Calculated properties

Compound; Symmetry; System; Theory; Remark; Result
the reaction Mo(NH2)(CO)4* → Mo(NH)(CO)4* + H* on Mo/N-terminated β-Mo2N(001); -; -; rev-vdW-DF2; the barrier may be far too high, as the path may not begin at the reactant's lowest pose; "N-H bond length in the transition state (breaking bond) 1.30 Å; transition-state imaginary-mode wavenumber with immobile slab atoms, sign dropped 1027 cm^-1; total net Bader charge of the adsorbed species in the TS geometry -2.49 e; ΔZPE‡ (forward) -0.23 eV"
monoclinic HfO2; P21/c; Y on Hf's site next to Zr on Hf's site, charge 0, spin 1/2, about C1 symmetry, nucleus: O with 1 Zr at 1.99 Å, 1 Hf at 2.10 Å and 1 Y at 2.16 Å, 2.9 Å from the atom with the most spin; r2SCAN on HSE06 geometries; -; "eQV_zz/h at the ¹⁷O nucleus -1.02 MHz; spin density integrated over the atom's Voronoi cell 0.037 electrons"
Ti3AlC(001)/a-HfO2/Ti3AlC(001) stack; -; "Hf atom (bonded to 1 N at 2.04 Å and 5 O at 2.06 to 2.39 Å; bonded to the added N; 2.8 Å into the amorphous HfO2 from the electrode's outer plane) at N on O's site (1.6 Å into the amorphous HfO2 from the electrode's outer plane) in a stack"; r2SCAN; "one small model of the interface; the stack's own moments are left out"; "topological (Bader) charge of Hf in the ground state 2.62 e; on-site electron population difference, core-hole state minus ground state, in bands within ~1 eV of E_F 0.36"
clean copper (100) surface; -; ordered monolayer of the thiol C7H8S (R-SH → RS* + ½ H2, R = benzyl), molecular coverage 3.94 nm⁻², 2 per periodic cell; rev-vdW-DF2; "this kind of calculation missed its lab check; without the metal adatoms that real thiolates bind; such changes were mostly too negative"; coating-induced work function change -1.41 eV
amorphous phase of In-Ga-Zn-O with 2:3:1 cation stoichiometry; -; O atom (bonded to 3 In at 2.08 to 2.14 Å), defect-free quenched configuration #7; LAK on r2SCAN geometries; "such values missed their lab check; a learned potential made the glass"; ¹⁷O quadrupole coupling constant (C_Q) 4.04 MHz
an N vacancy near the interface of Si2N2O on Si(001); -; 0.2 Å into the Si from interface 1, at a site bonded to 3 Si; HISS; "one site in one model; shallow levels aren't counted; the defect moves or rebonds away from this site"; "q(E_F = E_VBM), Si 1 e; stable charge state with the Fermi level at the conduction band minimum of Si -1 e"
C at the Σ13 (431)[-111] symmetric tilt grain boundary in bcc W; -; 0.98 solute atoms per nm²; r2SCAN; this method missed its lab check; segregation energy at the most stable site, relative to the most stable site in bulk W (negative = bound) -2.33 eV
cubic Y2O3; Ia-3; pair made of a substitutional aluminum impurity at the yttrium site and a missing oxygen atom (Al_Y–V_O), charge +1, C1 symmetry, local vibrational mode: the only one, mainly a stretch of O-Al; r2SCAN; may lie within the host's longitudinal optical band; "fraction of the mode's kinetic energy on one O atom 1.83 Å from the defect Al atom 0.31; kinetic energy distribution (KED) fraction for the Al atom in the defect 0.16; fraction of the mode's kinetic energy on a nearby O atom 0.15"
amorphous phase of In-Ga-Zn-O with 1:1:2 cation stoichiometry; -; "Ga atom (bonded to 4 O; 3.01 Å from the defect) at an O vacancy holding two H (charge 0; as two H on metals; the missing O was bonded to 1 Ga and 2 Zn; nearest metals Ga at 1.9 Å, Zn at 1.9 Å, Zn at 2.1 Å, Zn at 3.1 Å and Ga at 3.3 Å)"; r2SCAN; "such values missed their lab check; a learned potential made the glass"; "⁷¹Ga quadrupolar coupling constant C_Q -16.3 MHz; EFG asymmetry parameter η 0.39"
N diffusion toward the bulk at the Mo(100) surface; -; 1.3 N atoms/nm², from the lowest-energy site within 2.15 Å below the surface to the lowest-energy site at a depth of 2.15–4.3 Å; RPBE + harmonic transition-state theory on rescaled rev-vdW-DF2 geometries and vibrations; "the same calculation in rev-vdW-DF2 missed its lab check; run without spin, though it may be magnetic"; "log10 of the rate coefficient in 1/s at 200 °C -2.0; log10 of the rate coefficient in 1/s at 300 °C 0.7; log10 of the rate coefficient in 1/s at 400 °C 2.5"
InGaZnO4 with an amorphous structure; -; "Zn atom (bonded to 4 O; 3.09 Å from the defect) at an O vacancy with one H 2.4 Å away (charge -1; as H on metal; the missing O was bonded to 3 In and 1 Ga; the metals nearest to the vacant site are Ga at 1.4 Å, In at 1.9 Å, In at 2.1 Å, In at 2.5 Å and Ga at 3.4 Å)"; LAK on r2SCAN geometries; "such values missed their lab check; a learned potential made the glass; it may ionize in a larger cell; metals trap two of the electrons, and in HSE06 such forms are almost never as stable as charge +1"; nuclear quadrupole coupling constant C_Q of ⁶⁷Zn -17.4 MHz
4H-SiC; -; pair made of a substitutional titanium impurity at the silicon site and a missing silicon atom (Ti_Si–V_Si), hexagonal and quasi-cubic Si sites, net spin 2 μB at charge 0 and 3 μB at charge -1, metastable configuration at charge 0; DD-r2SCAN; "the same atoms are lower as another defect; may be a broken-symmetry spin state; the spin is unsure; the pair isn't bound at some charges; such values missed their lab check"; "vertical luminescence energy for conduction-band electron capture, initial defect charge 0 2.05 eV; vertical excitation energy from the defect level to the CBM, initial charge state -1 2.57 eV; vertical optical emission energy, defect to valence band, charge -1 before capture 0.94 eV; vertical optical transition energy for hole ionization at q = 0 1.45 eV"
gas-phase dissociative ionization e⁻ + ZnH(SMe) → ZnH + SMe⁺ (rearranged) + 2 e⁻; -; -; B2GP-PLYP-D3(BJ)//ωB97X-D3(BJ); not checked against measurements; 0 K thermochemical threshold energy 11.23 eV
bare α-Al2O3(1-102); -; "S atom (bonded to H and C, and to Al of the surface; donating an H bond to O) of intact adsorbed EtSH, coverage 0.82 per nm²"; PBEsol ΔSCF on r2SCAN+rVV10 geometries; "not checked against measurements; at best metastable, as a reacted form is lower"; S 2p3/2 core-electron binding energy shift (ΔCEBE) relative to S bonded to H and C in the free ethanethiol molecule -0.42 eV
α-cristobalite SiO2(101) with 4.9 NH2 per nm²; -; "etch step (*O)2SiF2 + HF(g) + H2O(g) → (*O)SiF3 + *OH + H2O(g) (HF breaking the Si-O back bond, with H2O as the proton's relay; once the site has reacted with 1 HF), 1.63 nm² cell"; transition-state theory on RPBE//r2SCAN+rVV10; "r2SCAN+rVV10 missed its lab check on barriers; the surface is metastable, as it has a lower form"; "log₁₀[k(25 °C)/s⁻¹] for reaction from the adsorbed complex -16.8; log₁₀[k(250 °C)/s⁻¹] for reaction from the adsorbed complex -4.9; log₁₀[k(600 °C)/s⁻¹] for reaction from the adsorbed complex 1.4"
ZrO2/SiO2/Si(001); -; "Si atom (bonded to 2 O at 1.63 to 1.64 Å and 2 Si at 2.32 to 2.36 Å; 5.8 Å from the defect's centre; 0.5 Å into the Si from the Si/SiO2 interface at the channel's upper face) at interstitial H (charge -1; 2.8 Å into the amorphous SiO2 from the Si/SiO2 interface at the channel's upper face) in a stack"; HSE06 ΔSCF; "atoms' shifts narrowly missed their lab check; one small model of the interface; atoms move off their sites; the frozen core made Si's shifts 12% too large in test molecules"; Si 2p core-level shift relative to the same atom in the defect-free structure -0.06 eV